reaction MoOCl4(g) + 4/3 (CH3)2NNH2(g) → Mo(s) + 4/3 CH3NCH2(g) + 2/3 N2(g) + 1/2 O2(g) + 4 HCl(g) / RPBE//rev-vdW-DF2 (remark: this method missed its lab check, putting depositions too far uphill) / electronic energy of reaction: 3.32 eV / reaction Gibbs energy at 200 °C with all gaseous species at partial pressures of 1 bar: -0.07 eV / reaction Gibbs energy at 300 °C with all gaseous species at partial pressures of 1 bar: -0.66 eV / reaction Gibbs energy at 400 °C with all gaseous species at partial pressures of 1 bar: -1.26 eV